Simulation summary

At the r2SCAN+rVV10 level, tetragonal Zn₂TeSe in I4̄2d shows an enthalpy of formation of -0.7 eV/atom.